First-principles data

Compound & Space group & Case & Theory & Remark & Result \\
\hline
Ba2InGa7 & P-4m2 & - & WC & - & DOS within ~0.4 eV of EF 0.288 states/eV per atom \\
intermetallic Mg14InGa & P4/mmm, #123 & - & SG4 & doubtful & DOS within ~0.4 eV of EF 0.385 states/eV per atom \\
Hf3TiSe6Te2 & P2/m, #10 & neutral missing tellurium atom, 24-atom simulation cell & rVV10 & - & DOS within ~0.4 eV of EF 0.437 states/eV per atom \\
intermetallic MgZr12Al3 & P4/mmm, #123 & tin dopant on an aluminum site (site 1 of 2), substitution level 1/6 & MS0 & - & DOS within ~0.4 eV of EF 0.899 states/eV per atom \\
NbMo4SSe9 & - & neutral antisite molybdenum on the selenium sublattice (site 2 of 5) in a sheet, 30-atom simulation cell & GFN1-xTB (tight binding) & - & DOS within ~0.4 eV of EF 0.230 states/eV per atom \\
Sc2RhIn8 & P4/mmm & neutral In vacancy (site 2 of 3), 33-atom cell & DFT-PBEsol & - & DOS within ~0.4 eV of EF 0.414 states/eV per atom \\
TiMo3Se3Te5 & P1 & - & TASK & - & DOS within ~0.4 eV of EF 0.382 states/eV per atom \\
rock-salt TiC & Fm-3m & As substituting for Ti, 1 in 16 & DFT (r2SCAN) & - & DOS within ~0.4 eV of EF 0.196 states/eV per atom \\
intermetallic CaZnGa3 & I-4m2, #119 & neutral antisite calcium on the zinc sublattice, 25-atom simulation cell & hybrid DFT (HSE06) & - & DOS within ~0.4 eV of EF 0.192 states/eV per atom \\
intermetallic UFe4Al8 & C2/m, #12 & germanium dopant on an aluminum site (12-fold site), substitution level 1/16 & DFT-PBEsol & - & DOS within ~0.4 eV of EF 0.943 states/eV per atom; degree of spin polarisation around EF 23.13 %; cell spin magnetic moment 12.7 Bohr magnetons; highest spin magnetic moment among all atomic sites 1.382 Bohr magnetons \\
titanium tin tantalum selenide TiSnTaSe6 & P3m1, #156 & iodine dopant on a selenium site (site 6 of 6), substitution level 1/24 & rVV10 & - & DOS within ~0.4 eV of EF 0.406 states/eV per atom \\
hafnium zirconium molybdenum carbide Hf2Zr2MoC5 & R3m, #160 & neutral missing carbon atom (site 4 of 5), 30-atom simulation cell & MS-B86bl & - & DOS within ~0.4 eV of EF 0.224 states/eV per atom \\